First-principles data

- AlCl3 adsorbed on bare Rh(111), coverage 1.01 per nm², intact: r²SCAN+rVV10 (remark: at best metastable, as a reacted form is lower in r2SCAN+rVV10) minimum Al-Rh distance between adsorbate Al and surface Rh 2.44 Å, minimum Cl-Rh distance between adsorbate Cl and surface Rh 2.43 Å, largest Al-Cl bond length change, adsorbed minus free molecule 0.173 Å